Computed values

| formula | space group | case | method | remark | result | experiment |
|---|---|---|---|---|---|---|
| CsMn2P2 | I4/mmm | K substituting for Cs, 1 in 5 | DFT (PBE) | - | density of states within about 0.4 eV of the Fermi level 0.640 states/eV per atom; spin polarisation near the Fermi level -60.67 %; net spin moment of the cell 17.9 μB; largest spin moment on one atom 1.794 μB | - |
| NiPt5GeSi5 | Pm | - | SevenNet-0 (machine-learned potential) | - | bulk modulus 123 GPa | - |
| Al3NiPtTi | Amm2, no. 38 | Mg_Ti, x_Mg = 16.7% | DFT (PBEsol) | - | lattice constant a 3.654 Å; lattice constant b 3.920 Å; lattice constant c 11.73 Å; mean distance from the doped site to its 12 nearest neighbours 2.740 Å; change in volume per atom 0.399 % | - |
| ordered CdTe0.75S0.25 | P-43m, no. 215 | - | RPBE | - | volume 35 Å³/atom | - |
| marcasite-type iron diselenide(010) surface | Pnnm, no. 58 | 5.8 Å thick film | DFT (PBEsol) | doubtful | work function 5.1 eV | - |
| rhodium germanide(001) surface | Pnma, no. 62 | 6.5 Å thick film | DFT (PBE) | - | surface energy 1.4 J/m2 | - |
| Al3BN4 | Cmc21, no. 36 | Fe_Al (site 2 of 2), 1 in every 18 substituted | DFT-LDA | - | net spin moment of the cell 5.001 μB; largest spin moment on one atom 3.567 μB | - |
| Bi2Sb2SeTe5 | - | neutral Te vacancy (next to 2 Bi and 1 Sb) in a sheet, 20-atom cell | r2SCAN+rVV10 | doubtful | ionization energy 4.9 eV | - |
| β-molybdenum disilicide(0001) surface | - | 8.8 Å thick film | DFT (PBE) | - | surface energy 2.0 J/m2 | - |
| β-brass (ZnCu) | - | Mg_Zn, 1 in every 16 substituted | r2SCAN meta-GGA | - | density of states within about 0.4 eV of the Fermi level 0.245 states/eV per atom | - |
| Mn2FeGe | Ama2 | - | DFT (PBEsol) | - | net magnetic moment 1.2 μB/atom | - |
| face-centered cubic cobalt(110) surface | - | 13.7 Å thick film | DFT (PBEsol) | doubtful: it includes the strain energy of another functional's geometry | surface energy 2.9 J/m2 | Co (Fm-3m): mean surface energy = 2.282 J/m² (high temperature, near melting point) |
| SnHfSe4 | - | atomically thin sheet | DFT (PBEsol) | - | work function 5.9 eV | - |
| ordered HgSe0.5S0.5 | P-4m2, no. 115 | V_Se⁰, periodic cell with 32 atoms | DFT-LDA | - | calculated widest gap near the Fermi level 0.435 eV; calculated gap between filled and empty levels 0.435 eV | - |
| ZnCuHf2Si4 | P-4m2, no. 115 | Al_Zn, 1 in every 4 substituted | DFT (PBEsol) | - | substitution energy -0.1 eV | - |
| Al6TaTi | C2/m, no. 12 | - | DFT (PBE) | - | density of states within about 0.2 eV of the Fermi level 0.312 states/eV per atom | - |